At the DFT (PBEsol) level, the point defect Bi$_{S}$ (site 2 of 3) in monoclinic ordered Mg$_{0.4}$Cd$_{0.6}$S$_{0.6}$Te$_{0.4}$ [Cm] (1 in every 9 substituted) shows a substitution energy of 2.5 eV.